r²SCAN+D3(BJ) predicts that V_Ga (q = 0) (site 2 of 3) in Ga3AlN4 [Cm] (calculated in a cell of 32 atoms) has a net spin moment of the cell of 3 μB and a largest spin moment on one atom of 0.559 μB.
DFT (PBE) predicts that a (100)-oriented surface of WMoGe2Si2 [C2/m] (slab thickness = 12.1 Å) has a mean distance to the nearest neighbour of 2.617 Å, a distance between the film's outermost nuclei of 10.99 Å and a shortest distance between two atoms of 2.531 Å.
HSEsol gives InAlAsSb [R3m] a calculated band gap of 0.74 eV.
DFT (LDA) gives SbI3Cl3F5 [P1] (remark: doubtful: it includes the strain energy of another functional's geometry) a formation energy of -1.36 eV/atom.
DFT (PBEsol) gives the (110) surface of β-Sn [I41/amd] (4.1 Å film) a work function of 4.52 eV. In the lab, Sn (I41/amd) shows a work function of 4.28 eV (photoelectric).
DFT (LDA) predicts that ScGe2SbTe5 [P3m1] has a calculated widest gap near the Fermi level of 0.402 eV and a calculated gap between filled and empty levels of 0.402 eV.
DFT (r2SCAN) predicts that V_Sc (q = 0) in spinel Sc2MnSe4 (28-atom simulation cell, with respect to the elemental phases) (remark: doubtful: it includes the strain energy of another functional's geometry) has a formation energy of 7.38 eV.
DFT (PBE) predicts that Bi substituting for Mg in MgCu3S2Se2 [P3m1] (1 in 4) (remark: doubtful: it includes the strain energy of another functional's geometry) has a substitution energy of 2.23 eV.
DFT (r2SCAN) predicts that a (11-20)-oriented surface of CoNiGe2Si2 [R3m] (slab thickness = 7.8 Å) has a density of states within about 0.2 eV of the Fermi level of 0.390 states/eV per atom.
DFT (LDA) gives a sheet of 1T-SnSe2 [P-3m1] (3 layers) a cleavage energy of 0.21 J/m2.
DFT (PBEsol) predicts that O_S (next to 6 W) in TiWCS [P-6m2] (on 1 of 8 sublattice sites) has a density of states within about 0.4 eV of the Fermi level of 0.431 states/eV per atom.
hybrid DFT (HSE06) gives a (11-20)-oriented surface of YAl3N4 [P3m1] (slab thickness = 4.9 Å) a calculated smallest direct gap of 2.599 eV.
DFT (PBE) predicts that the (10-10) surface of MgSiP2 [R-3m] (4.1 Å film) has a mean distance to the nearest neighbour of 2.396 Å, a distance between the film's outermost nuclei of 4.426 Å and a shortest distance between two atoms of 2.256 Å.
rev-vdW-DF2 gives a 2D form of 1T-PtSSe (2 layers thick) a cleavage energy of 0.52 J/m2.
DFT (PBEsol) predicts that a (100)-oriented surface of TaNO [C2/m] (slab thickness = 12.4 Å) has an electron affinity of 4.70 eV.
DFT (PBEsol) predicts that Ti6IrAu [Pm-3] has a density of states within about 0.4 eV of the Fermi level of 1.173 states/eV per atom.
DFT (r2SCAN) gives antifluorite Li2Se [Fm-3m] a lattice constant a of 5.985 Å, a density of 2.876 g/cm³, a mean distance to the nearest neighbour of 2.592 Å and a shortest distance between two atoms of 2.592 Å. Measurements on it find a = 6.01 Å (cF12) and a density of 2.91 g/cm³.
revPBE+D3 gives a (010)-oriented surface of GeSiO4 [P21/c] (slab thickness = 4.4 Å) (remark: doubtful: it includes the strain energy of another functional's geometry) a surface energy of 1.23 J/m2.
DFT (PBEsol) gives Li2CaTa2O7 [I4/mmm] a volume of 11.7 Å³/atom.
DFT (PBEsol) gives Si_Al in ScGa2AlN4 [P-42m] (on 1 of 4 sublattice sites) a lattice constant a of 4.590 Å, a lattice constant c of 4.474 Å, a mean distance from the doped site to its 4 nearest neighbours of 1.780 Å and a change in volume per atom of -0.444 %.
DFT (r2SCAN) gives B_Al (next to 4 Ag and 8 Al) in Ag3Al4 [I4/mmm] (on 1 of 20 sublattice sites) a density of states within about 0.4 eV of the Fermi level of 0.316 states/eV per atom.
PW91 gives MgZn2S2Se [P3m1] a hole mass (harmonic mean over directions) of 0.503 m_e.
DFT (LDA) predicts that Ge [I4/mmm] has a calculated band gap of 0.00 eV.
WC gives Ti_Nb in rhombohedral KNbO3 [R3m] (on 1 of 7 sublattice sites) (remark: doubtful: it includes the strain energy of another functional's geometry) a substitution energy of 1.18 eV.